First-principles data

[HSE06] beta-Si3N4 [P63/m], C on Si's site, in its lowest form at each charge (remark: the supercell may bias an open shell's anisotropy; a charge isn't stable at this strain; not checked against measurements): change in defect formation energy at -2% biaxial strain in the (001) plane for charge state +1, with the Fermi level at the VBM = 74 meV
[HSE06] alpha-quartz silicon(IV) oxide, Ag_Si, ground-state structure at each charge state q (remark: the supercell may bias an open shell's anisotropy; a doubtful electronic state; it may have changed its form; not checked against measurements): E_form(ε_biax = -2%) − E_form(ε_biax = 0), (001) plane, q = 0 = 113 meV
[HSE06] m-zirconium(IV) oxide, N_O-Hᵢ associate, ground-state structure at each charge state q (remark: the pair may not be bound; it may have changed its form; not checked against measurements): change in defect formation energy at -2% biaxial strain in the (001) plane for charge state -2, with the Fermi level at the VBM = 438 meV
[HSE06] monoclinic HfO2 [P21/c], Si on Hf's site, in its lowest form at each charge (remark: it may have changed its form; not checked against measurements): E_form(ε_biax = -2%) − E_form(ε_biax = 0), (001) plane, q = 0 = -527 meV